Simulation summary

Calculations on the manganese zinc carbide Mn3ZnC2 (space group P63/mmc) (spin polarization neglected) with rMS-RPBEl yield a density of electronic states g(E) within roughly 0.4 eV on either side of the Fermi level of 1.105 states/eV per atom.

Calculations on MoGe3S4Se4 (space group P3m1) with r2SCAN+rVV10 yield a density of electronic states g(E) within roughly 0.4 eV on either side of the Fermi level of 0.272 states/eV per atom.

With PBEsol, we obtain for ZrMn6GaPb5 (space group P-6m2) (remark: not the ground state) a density of electronic states g(E) within roughly 0.4 eV on either side of the Fermi level of 0.645 states/eV per atom, a spin polarization P close to the Fermi level of -8.68 % and a maximum spin magnetic moment on a single atom of 2.436 μB.

Calculations on Fe7Pt2Pd5 (space group P4/mmm) with TASK yield a density of electronic states g(E) within roughly 0.4 eV on either side of the Fermi level of 0.596 states/eV per atom, a spin polarization P close to the Fermi level of -61.39 % and a maximum spin magnetic moment on a single atom of 3.331 μB.